Simulation summary

PBEsol predicts that Heusler VFe2Ga (remark: without LO-TO splitting) has a highest phonon wavenumber at q = 0 (without LO–TO splitting) of 305 cm-1.
PET-OMAD-S (machine-learned potential) predicts that Ca1 Hf1 Na2 Te4 (space group P2/m) ((001) biaxial strain, ε = -1.6%) (remark: without LO-TO splitting) has a highest phonon wavenumber at q = 0 (without LO–TO splitting) of 208 cm-1.
PBEsol predicts that Fe3Al2Pb (space group P-3m1) (remark: without LO-TO splitting) has a highest phonon wavenumber at q = 0 (without LO–TO splitting) of 318 cm-1.
PBEsol predicts that Cs2 F6 Ga1 Na1 (space group Fm-3m) (remark: without LO-TO splitting) has a highest phonon wavenumber at q = 0 (without LO–TO splitting) of 485 cm-1.
MACE-MPA-0 (machine-learned potential) gives Hg3 Mg1 S2 Se2 (space group R3m) (remark: without LO-TO splitting) a highest phonon wavenumber at q = 0 (without LO–TO splitting) of 277 cm-1.
r2SCAN gives Lu3InS6 (space group R3) (remark: without LO-TO splitting) a highest phonon wavenumber at q = 0 (without LO–TO splitting) of 339 cm-1.
LDA gives Ag1 In2 Zr1 (space group P4/mmm) (remark: without LO-TO splitting) a highest phonon wavenumber at q = 0 (without LO–TO splitting) of 205 cm-1.
CAM-B3LYP predicts that Be1 Mn1 O4 Zn2 (space group I-42m) (uniaxial strain ∥ [110]: -2.4%) (remark: without LO-TO splitting) has a highest phonon wavenumber at q = 0 (without LO–TO splitting) of 672 cm-1.
PBEsol predicts that Cs1 Ga1 H1 P1 (space group P3m1) (remark: without LO-TO splitting) has a highest phonon wavenumber at q = 0 (without LO–TO splitting) of 1634 cm-1.
HSE06 predicts that Ni1 Pd1 V1 (space group P-6m2) (remark: without LO-TO splitting) has a highest phonon wavenumber at q = 0 (without LO–TO splitting) of 263 cm-1.
PBEsol predicts that Al5As2Sb3 (space group I-4m2) (+2% biaxial strain in the (001) plane) (remark: without LO-TO splitting) has a highest phonon wavenumber at q = 0 (without LO–TO splitting) of 341 cm-1.
PET-OMat-S (machine-learned potential) predicts that Hg6 S3 Se2 Te1 (space group R3m) (remark: without LO-TO splitting) has a highest phonon wavenumber at q = 0 (without LO–TO splitting) of 255 cm-1.
PBEsol predicts that Ru1 Ti1 V2 (space group F-43m) (pressurized to 6 GPa) (remark: without LO-TO splitting) has a highest phonon wavenumber at q = 0 (without LO–TO splitting) of 301 cm-1.
PBEsol gives SrZnO2 (strontium zinc oxide) (space group Cmcm) (remark: without LO-TO splitting) a highest phonon wavenumber at q = 0 (without LO–TO splitting) of 639 cm-1.
SevenNet-0 (machine-learned potential) predicts that Hf1 Hg1 In1 Zr1 (space group I4/mmm) (pressurized to 15 GPa) (remark: without LO-TO splitting) has a highest phonon wavenumber at q = 0 (without LO–TO splitting) of 193 cm-1.
PBEsol predicts that Cu1 Ga1 Hf2 (space group Fm-3m) (remark: without LO-TO splitting) has a highest phonon wavenumber at q = 0 (without LO–TO splitting) of 192 cm-1.